DFT results

α-cristobalite SiO2(101) slab bearing 4.9 single silanols (≡Si-OH) per square nanometer of surface, band of the bend of OH bonded to Hf and Si (mixed with the bend of OH bonded to Hf; Hf-O stretch of OH bonded to Hf; the lower in wavenumber of 2 such; 2 modes per cell) at the reacting site before the step Hf-O-H* + SiMe3(NMe2) → Hf-O-SiMe3* + HNMe2 (earlier: HfCl4 binds at O-H and loses Cl as HCl, then H2O replaces the grafted group's Cl with OH, releasing HCl (three times)), computational cell 1.6 nm² in area / rev-vdW-DF2 (remark: not checked against measurements; less sure, as it couples to atoms that were held) / per-cell infrared absorption intensity for light polarized normal to the surface 18 km/mol